FeCo3Pt (P21/m), at 4 GPa
functional: HSE06
theoretical band-gap energy: 0.00 eV

Sr3Nb2O8 (R-3m)
functional: mBJ
theoretical minimum direct band gap: 5.815 eV